Relaxed structures from a DFT study of the reaction Ni(CH2CHCH2)2* + H* → Ni(CH2CHCH2)* + CH3CHCH2* on Ni/Si-terminated NiSi(111) precovered with 2.6 H per nm²

They can include metastable forms and reference structures, such as a clean host or a free molecule. Learned potentials proposed many of the starting structures, and made any amorphous part.

A slab (H3Ni42Si48), relaxed in rev-vdW-DF2 with the first 51 atoms held:
93
Lattice="12.2077 0 0 -3.6401 9.4845 0 0 0 25" pbc="T T F"
Si 10.925 0.632 6
Si 5.643 3.794 6
Si 0.36 6.955 6
Ni 10.224 2.833 6.214
Ni 4.942 5.995 6.214
Ni -0.341 9.156 6.214
Si 5.426 0.475 6.349
Si 0.144 3.637 6.349
Si 7.069 6.798 6.349
Si 1.746 1.488 6.425
Si 8.671 4.65 6.425
Si 3.389 7.811 6.425
Ni 3.874 2.291 6.56
Ni -1.409 5.453 6.56
Ni 5.516 8.614 6.56
Si 8.455 1.331 6.774
Si 3.172 4.492 6.774
Si -2.11 7.654 6.774
Ni 6.365 2.25 7.511
Ni 1.083 5.412 7.511
Ni 8.008 8.573 7.511
Ni -0.119 1.743 7.78
Ni 6.806 4.905 7.78
Ni 1.523 8.066 7.78
Si 9.998 2.662 8.517
Si 4.716 5.824 8.517
Si -0.567 8.985 8.517
Ni 2.372 1.702 8.731
Ni 9.297 4.863 8.731
Ni 4.015 8.025 8.731
Si 6.102 0.357 8.942
Si 4.499 2.505 8.866
Si 0.82 3.518 8.942
Si -0.783 5.667 8.866
Si 7.745 6.68 8.942
Si 6.142 8.828 8.866
Ni 8.229 1.16 9.077
Ni 2.947 4.321 9.077
Ni -2.336 7.483 9.077
Si 0.603 0.2 9.291
Si 7.528 3.361 9.291
Si 2.246 6.522 9.291
Ni 10.721 1.119 10.028
Ni 5.438 4.28 10.028
Ni 0.156 7.441 10.028
Ni 4.236 0.612 10.296
Ni -1.046 3.773 10.296
Ni 5.879 6.934 10.296
Si 2.147 1.531 11.033
Si 9.072 4.692 11.033
Si 3.789 7.854 11.033
Ni 6.707 0.567 11.246
Ni 1.451 3.725 11.207
Ni 8.337 6.895 11.281
Si 8.851 1.353 11.425
Si 3.587 4.528 11.42
Si -1.71 7.66 11.433
Si 6.802 8.713 11.432
Si 5.171 2.38 11.463
Ni 7.305 3.157 11.54
Si -0.114 5.53 11.504
Ni 0.393 0.012 11.58
Ni 2.026 6.335 11.582
Si -0.302 2.235 11.775
Si 6.595 5.371 11.775
Si 1.329 8.543 11.764
Ni 9.736 3.098 12.649
Ni 4.465 6.318 12.61
Ni -0.783 9.459 12.577
Ni 3.294 2.617 12.822
Ni 4.923 8.97 12.815
Ni -2.018 5.758 12.867
Si 1.293 3.457 13.608
Ni 7.41 8.818 13.619
Si 6.53 0.267 13.653
Ni 5.763 2.53 13.673
Ni 0.442 5.678 13.732
Si 8.134 6.577 13.672
Si 7.827 3.44 13.836
Ni -0.444 1.85 13.946
Ni 1.131 8.176 13.927
Si 0.955 0.03 13.958
Si 4.189 4.37 14.003
Ni 6.336 5.093 13.956
Si 2.568 6.407 13.961
Si -1.068 7.544 14.009
Si 9.588 1.123 14.106
Si 4.16 0.963 14.266
Si -1.058 4.047 14.26
Si 5.75 7.366 14.288
H 9.006 1.33 15.477
H 3.759 0.981 15.717
H 5.345 7.43 15.737
